hybrid DFT (HSE06) predicts that Nb2RuIrO8 in No. 44 ((001) plane strained biaxially by +1%) has a calculated band-gap energy of 1.41 eV.
DFT (LDA) gives Sr2TaO4 in No. 139 ([100] axis strained uniaxially by -1.5%) a DOS within ~0.2 eV of EF of 0.361 states/eV per atom.
DFT (PBEsol) predicts that ordered Sn0.5Ge0.4375Si0.0625 in No. 156 has an average volume per atom of 28.4 A^3/atom.
hybrid DFT (HSE06) predicts that Cd4SSe2Te in No. 123 has a calculated band-gap energy of 0.00 eV.
DFT (r2SCAN) gives ScAuSn5 in No. 123 a D_calc of 7.878 g/cm³, an average distance from each atom to its closest neighbor of 3.003 Å, a lattice parameter a of 4.364 Å, a c-axis lattice parameter of 9.245 Å and an average Sn-site bond length (first coordination sphere) of 3.272 Å.
SCAN predicts that titanium orthosilicate in No. 65 has an average volume per atom of 9.1 A^3/atom.
DFT (LDA) predicts that ordered Sr2.5Ca0.5Cd2 in No. 123 ((001) plane strained biaxially by -1%) has a calculated band-gap energy of 0.00 eV.
DFT (PBEsol) predicts that TaMn2Ga in No. 123 has a total magnetic moment per atom of 0.54 Bohr magnetons per atom.
SevenNet-0 (machine-learned potential) gives C8H9NS in No. 2 (remark: doubtful: it includes the strain energy of another functional's geometry) a heat of formation of -0.14 eV atom⁻¹.
DFT (r2SCAN) gives HfV2Ta6C6 in No. 71 ((010) plane strained biaxially by -3.6%) a maximum first-shell bond length around hafnium of 2.189 Å and an εzz (z normal to the (010) plane) of 3.003 %.
DFT (r2SCAN) gives Ba2PtCuSb2 in No. 187 (+3% biaxial strain parallel to (0001), zero out-of-plane strain) (remark: doubtful) an elastic strain energy of 25.59 meV atom⁻¹.
EAM (force field) predicts that Pt4AuCu5 in No. 123 has an incompressibility of 177 GPa.